Calculated properties

Pd7Au5 (space group C2/m) by r2SCAN+rVV10 → magnetic moment 0.00 Bohr magnetons per atom
alpha-magnesium orthosilicate, temperature: 300 by hybrid DFT (HSE06) → c-axis κl at T = 300 K obtained by solving the BTE at the HSE06 level 12.17 W/m·K [measured: thermal conductivity = 3.35 W/(m K) (forsterite, 298 K, substrate ceramic)]